{"compound": "monoclinic In3GaAl2P2As4", "space_group": "Pm, No. 6", "method": "PBEsol", "formation energy [eV per atom]": -0.29}